When a neutral carbon vacancy defect in Ti2InC (space group P63/mmc) (32-atom host supercell) is calculated with DFT-PBE, the density of states within about 0.4 eV of the Fermi energy is 0.468 states/eV per atom.
We ran DFT-PBE on As substituting for Ge (site 3 of 3) in Pd4GeSi (space group P-6) (1 in 6) and found that its density of states within about 0.4 eV of the Fermi energy is 0.224 states/eV per atom.